Simulation summary

HgI in I4/mmm, -3% biaxial strain in the (001) plane, other dimensions held | G0W0+BSE | n(589 nm) with excitonic effects 3.391
ZnCa4O5 in I4, tetragonal, +1.5% biaxial strain in the (001) plane, other dimensions held | HSE06+BSE | n(589 nm) with excitonic effects 2.064
InScK2O4 in P-6m2, hexagonal, +2% biaxial strain in the (0001) plane | HSE06+BSE | n(589 nm) with excitonic effects 1.994
Al2PAs in R3m, rhombohedral, -0.8% biaxial strain in the (10-10) plane | G0W0+BSE | n(589 nm) with excitonic effects 3.173
wolframite-type TaGaO4 in P2/c, monoclinic, +3% biaxial strain in the (001) plane | HSE06+BSE | n(589 nm) with excitonic effects 2.265
YbRbBr3 in Pm-3m, cubic | HSE06+BSE | n(589 nm) with excitonic effects 1.914
ilmenite-type MgGeO3 in R-3, -1% uniaxial strain along [0001] | HSE06+BSE | n(589 nm) with excitonic effects 1.923; vs expt.: unstrained MgGeO3 (phase not stated): refractive index 1.755 (at 589 nm, middle principal value)
Ca3BaO4 in Cmmm, orthorhombic, at 6 GPa | HSE06+BSE | n(589 nm) with excitonic effects 2.020
Si2N2O in Cmc21, +3.6% shear strain between [100] and [010] | HSE06+BSE | n(589 nm) with excitonic effects 1.882; vs expt.: unstrained Si2N2O (sinoite, Cmc21): refractive index 1.74 (at 589 nm, least principal value)
NbAlPb2O6 in Fm-3m, cubic, -1.2% uniaxial strain along [110] | HSE06+BSE | n(589 nm) with excitonic effects 2.630
ZnSrGe2O6 in R-3, rhombohedral | HSE06+BSE | n(589 nm) with excitonic effects 1.871
PbGeS2O8 in R-3m, rhombohedral, on the lattice of BaGeS2O8 | HSE06+BSE | n(589 nm) with excitonic effects 2.107